At the r²SCAN ΔSCF on r²SCAN+rVV10 geometries level, a surface Ti atom (bonded to 5 O, and to O of the adsorbate; 1.5 Å below the adsorbate-free surface's top heavy atom) beside the adsorbed product of the step O-TiCl3* + H2O → O-TiCl2(OH)* + HCl (earlier: TiCl4 binds at O-H and loses Cl as HCl) on hydroxylated anatase TiO2(001), with 4.7 terminal OH per nm² (coverage 0.78 per nm²) (remark: its lab check passed, but had no case like this; the real surface's full reconstruction is left out; the product may have lower forms; less sure for a transition metal in a compound) shows a XPS chemical shift of Ti 2p3/2 from the substrate component of 0.12 eV and a core-hole screening contribution to the Ti 2p3/2 BE shift relative to the substrate signal of 0.13 eV.